First-principles data

r²SCAN + spin-orbit coupling run on CuMg14AlO16 (P4/mmm), free holes (remark: The undoped crystal's own electrons and holes change the coefficient by 10 μV/K or more up to 10¹⁹ per cm³ at 900 K, and the second set's often at heavier doping and lower temperature too. Those values, of which some even have their sign reversed, hang on the gap, and on giving electrons and holes the same relaxation time. r2SCAN usually makes a gap too narrow. HSE06 gives these bands a gap of 2.36 eV) finished: thermoelectric power (TEP) at 600 K with doping of 1e+18 per cubic centimetre = 727 μV K⁻¹, thermoelectric power (TEP) at 600 K with doping of 1e+19 per cubic centimetre = 530 μV K⁻¹, thermoelectric power (TEP) at 600 K with doping of 1e+20 per cubic centimetre = 330 μV K⁻¹, thermoelectric power (TEP) at 600 K with doping of 1e+21 per cubic centimetre = 119 μV K⁻¹
r²SCAN + spin-orbit coupling run on Ba4Zr3TiO12 (P4/mmm), electron carriers finished: thermoelectric power (TEP) at 600 K with doping of 1e+18 per cubic centimetre = -537 μV K⁻¹, thermoelectric power (TEP) at 600 K with doping of 1e+19 per cubic centimetre = -339 μV K⁻¹, thermoelectric power (TEP) at 600 K with doping of 1e+20 per cubic centimetre = -144 μV K⁻¹
HSE06 + spin-orbit coupling run on MgCdSe2 (R3m), free holes finished: thermoelectric power (TEP) at 600 K with doping of 1e+18 per cubic centimetre = 600 μV K⁻¹, thermoelectric power (TEP) at 600 K with doping of 1e+19 per cubic centimetre = 404 μV K⁻¹, thermoelectric power (TEP) at 600 K with doping of 1e+20 per cubic centimetre = 223 μV K⁻¹, thermoelectric power (TEP) at 600 K with doping of 1e+21 per cubic centimetre = 89 μV K⁻¹
r²SCAN + spin-orbit coupling run on ScHCl (R-3m), free holes (remark: The undoped crystal's own electrons and holes change the coefficient by 10 μV/K or more up to 10²⁰ per cm³ at 300 K, up to 10²¹ at 600 K and up to 10²¹ at 900 K, and the second set's often at heavier doping and lower temperature too. Those values, of which some even have their sign reversed, hang on the overlap, and on giving electrons and holes the same relaxation time. r2SCAN can close a real gap. HSE06 gives these bands no gap) finished: thermoelectric power (TEP) at 600 K with doping of 1e+18 per cubic centimetre = -39 μV K⁻¹, thermoelectric power (TEP) at 600 K with doping of 1e+19 per cubic centimetre = -39 μV K⁻¹, thermoelectric power (TEP) at 600 K with doping of 1e+20 per cubic centimetre = -36 μV K⁻¹, thermoelectric power (TEP) at 600 K with doping of 1e+21 per cubic centimetre = 6 μV K⁻¹
r²SCAN + spin-orbit coupling run on BaNi2S4 (P21/m), electron carriers (remark: The undoped crystal's own electrons and holes change the coefficient by 10 μV/K or more up to 10¹⁸ per cm³ at 600 K and up to 10¹⁹ at 900 K, and the second set's often at heavier doping and lower temperature too. Those values hang on the gap, and on giving electrons and holes the same relaxation time. r2SCAN usually makes a gap too narrow. HSE06 gives these bands a gap of 1.95 eV) finished: thermoelectric power (TEP) at 600 K with doping of 1e+18 per cubic centimetre = -650 μV K⁻¹, thermoelectric power (TEP) at 600 K with doping of 1e+19 per cubic centimetre = -485 μV K⁻¹, thermoelectric power (TEP) at 600 K with doping of 1e+20 per cubic centimetre = -289 μV K⁻¹, thermoelectric power (TEP) at 600 K with doping of 1e+21 per cubic centimetre = -104 μV K⁻¹
r²SCAN + spin-orbit coupling run on SmMgIn (P-62m), electrons (remark: The undoped crystal's own electrons and holes change the coefficient by 10 μV/K or more up to 10²¹ per cm³ at 300 K, up to 10²¹ at 600 K and up to 10²¹ at 900 K, and the second set's often at heavier doping and lower temperature too. Those values hang on the overlap, and on giving electrons and holes the same relaxation time. r2SCAN can close a real gap. In the DFT code and without spin-orbit coupling, HSE06 gives these bands no gap) finished: thermoelectric power (TEP) at 600 K with doping of 1e+18 per cubic centimetre = -26 μV K⁻¹, thermoelectric power (TEP) at 600 K with doping of 1e+19 per cubic centimetre = -26 μV K⁻¹, thermoelectric power (TEP) at 600 K with doping of 1e+20 per cubic centimetre = -28 μV K⁻¹, thermoelectric power (TEP) at 600 K with doping of 1e+21 per cubic centimetre = -40 μV K⁻¹
HSE06 + spin-orbit coupling run on BaCa2BiAs (P4mm), free holes finished: thermoelectric power (TEP) at 600 K with doping of 1e+18 per cubic centimetre = 615 μV K⁻¹, thermoelectric power (TEP) at 600 K with doping of 1e+19 per cubic centimetre = 418 μV K⁻¹, thermoelectric power (TEP) at 600 K with doping of 1e+20 per cubic centimetre = 229 μV K⁻¹, thermoelectric power (TEP) at 600 K with doping of 1e+21 per cubic centimetre = 85 μV K⁻¹
r²SCAN + spin-orbit coupling run on Cs3IO5 (Cmcm), free holes (remark: The holes are so heavy that they may hop rather than move in bands, which the calculation assumes) finished: thermoelectric power (TEP) at 600 K with doping of 1e+18 per cubic centimetre = 816 μV K⁻¹, thermoelectric power (TEP) at 600 K with doping of 1e+19 per cubic centimetre = 618 μV K⁻¹, thermoelectric power (TEP) at 600 K with doping of 1e+20 per cubic centimetre = 419 μV K⁻¹, thermoelectric power (TEP) at 600 K with doping of 1e+21 per cubic centimetre = 216 μV K⁻¹
HSE06 + spin-orbit coupling run on Sr2ZnAsP (Cmc21), electron carriers finished: thermoelectric power (TEP) at 600 K with doping of 1e+18 per cubic centimetre = -471 μV K⁻¹, thermoelectric power (TEP) at 600 K with doping of 1e+19 per cubic centimetre = -285 μV K⁻¹, thermoelectric power (TEP) at 600 K with doping of 1e+20 per cubic centimetre = -136 μV K⁻¹, thermoelectric power (TEP) at 600 K with doping of 1e+21 per cubic centimetre = -61 μV K⁻¹
HSE06 + spin-orbit coupling run on Sr4SnS5 (I4), electron carriers finished: thermoelectric power (TEP) at 600 K with doping of 1e+18 per cubic centimetre = -631 μV K⁻¹, thermoelectric power (TEP) at 600 K with doping of 1e+19 per cubic centimetre = -434 μV K⁻¹, thermoelectric power (TEP) at 600 K with doping of 1e+20 per cubic centimetre = -252 μV K⁻¹, thermoelectric power (TEP) at 600 K with doping of 1e+21 per cubic centimetre = -104 μV K⁻¹
r²SCAN + spin-orbit coupling run on alpha-Bi2O2(SeO3), electron carriers finished: thermoelectric power (TEP) at 600 K with doping of 1e+18 per cubic centimetre = -644 μV K⁻¹, thermoelectric power (TEP) at 600 K with doping of 1e+19 per cubic centimetre = -446 μV K⁻¹, thermoelectric power (TEP) at 600 K with doping of 1e+20 per cubic centimetre = -250 μV K⁻¹, thermoelectric power (TEP) at 600 K with doping of 1e+21 per cubic centimetre = -74 μV K⁻¹
HSE06 + spin-orbit coupling run on CsCa(N3)3·H2O (P-1), electron carriers finished: thermoelectric power (TEP) at 600 K with doping of 1e+18 per cubic centimetre = -694 μV K⁻¹, thermoelectric power (TEP) at 600 K with doping of 1e+19 per cubic centimetre = -495 μV K⁻¹, thermoelectric power (TEP) at 600 K with doping of 1e+20 per cubic centimetre = -296 μV K⁻¹, thermoelectric power (TEP) at 600 K with doping of 1e+21 per cubic centimetre = -98 μV K⁻¹